Computed values

Task: estimate the DFT (PBEsol) result for AuSn3Sb in P21/c.
Answer: softest optical mode frequency at q = 0 (negative if unstable) 19.54 cm⁻¹